Calculated properties

| Formula | Space group | System | Method | Remark | Result |
|---|---|---|---|---|---|
| MnCo4Al3 | Pmmm | - | PBEsol+DMFT at 600 K with a fixed double counting, paramagnetic | - | paramagnet's gap by DMFT 0.0 eV; largest instantaneous local moment along one axis by DMFT 3.53 μB; paramagnet's largest lasting local moment along one axis by DMFT 3.33 μB |
| ε-Al8Fe5 | - | - | r2SCAN+DMFT at 600 K with a fixed double counting, paramagnetic | - | paramagnet's gap by DMFT 0.0 eV; largest instantaneous local moment along one axis by DMFT 1.98 μB; lasting local moment by DMFT 1.18 μB |
| triclinic Mg6Ni | P-1, triclinic | - | PBEsol+DMFT at 600 K with a fixed double counting, paramagnetic | - | paramagnet's gap by DMFT 0.0 eV; mass enhancement by DMFT 1.06; electronic heat capacity coefficient γ by DMFT, per formula unit 5.3 mJ/(mol K²); largest instantaneous local moment along one axis by DMFT 0.83 μB; paramagnet's largest lasting local moment along one axis by DMFT 0.03 μB |
| Dy3CoO6 | Cmc21 | double counting: following, bands: pbesol, kelvin: 600 | PBEsol+DMFT at 600 K with no U on the anions, paramagnetic | 4f levels left out; 4f moments left out | paramagnet's gap by DMFT 1.5 eV; paramagnet's largest lasting local moment along one axis by DMFT 3.50 μB; largest instantaneous local moment along one axis by DMFT 3.56 μB |
| D03 Fe3Ga | Fm-3m | double counting: fixed, bands: pbesol, kelvin: 600 | PBEsol+DMFT at 600 K with a fixed double counting, paramagnetic | - | paramagnet's gap by DMFT 0.0 eV; paramagnet's largest lasting local moment along one axis by DMFT 2.35 μB; largest instantaneous local moment along one axis by DMFT 2.63 μB |
| hexagonal OSn3Ti5 | P6_3/mcm, hexagonal | - | r2SCAN+DMFT at 600 K with a fixed double counting, paramagnetic | - | paramagnet's gap by DMFT 0.0 eV; mass enhancement by DMFT 1.28; electronic heat capacity coefficient γ by DMFT, per formula unit 16.4 mJ/(mol K²); instantaneous local moment by DMFT 1.634 μB; lasting local moment by DMFT 0.18 μB |
| Ni3Rh13 | Amm2 | - | PBEsol+DMFT at 600 K with a fixed double counting, paramagnetic | - | paramagnet's gap by DMFT 0.0 eV; mass enhancement by DMFT 1.40; electronic heat capacity coefficient γ by DMFT, per formula unit 82.6 mJ/(mol K²); largest instantaneous local moment along one axis by DMFT 1.33 μB; paramagnet's largest lasting local moment along one axis by DMFT 0.20 μB |
| orthorhombic GeNi5 | Cmme, orthorhombic | - | PBEsol+DMFT at 600 K with a fixed double counting, paramagnetic | - | paramagnet's gap by DMFT 0.0 eV; mass enhancement by DMFT 1.71; electronic heat capacity coefficient γ by DMFT, per formula unit 25.9 mJ/(mol K²); largest instantaneous local moment along one axis by DMFT 1.02 μB; paramagnet's largest lasting local moment along one axis by DMFT 0.21 μB |
| L10 IrMn | P4/mmm, tetragonal | double counting: fixed, bands: r2scan, kelvin: 600 | r2SCAN+DMFT at 600 K with a fixed double counting, paramagnetic | - | paramagnet's gap by DMFT 0.0 eV; paramagnet's largest lasting local moment along one axis by DMFT 2.34 μB; largest instantaneous local moment along one axis by DMFT 2.92 μB |
| cubic CNi2Ti4 | Fd-3m, cubic | - | r2SCAN+DMFT at 600 K with a fixed double counting, paramagnetic | - | paramagnet's gap by DMFT 0.0 eV; mass enhancement by DMFT 1.20; electronic heat capacity coefficient γ by DMFT, per formula unit 19.0 mJ/(mol K²); largest instantaneous local moment along one axis by DMFT 1.63 μB; paramagnet's largest lasting local moment along one axis by DMFT 0.13 μB |
| D023 MnPd3 | I4/mmm | - | PBEsol+DMFT at 600 K with a fixed double counting, paramagnetic | - | paramagnet's gap by DMFT 0.0 eV; largest instantaneous local moment along one axis by DMFT 4.20 μB; lasting local moment by DMFT 4.12 μB |
| A-site-ordered perovskite Cu3Mn4O12Y | - | double counting: fixed, bands: pbesol, kelvin: 600 | PBEsol+DMFT at 600 K with a fixed double counting, paramagnetic | - | paramagnet's gap by DMFT 0.0 eV; paramagnet's largest lasting local moment along one axis by DMFT 3.00 μB; largest instantaneous local moment along one axis by DMFT 3.25 μB |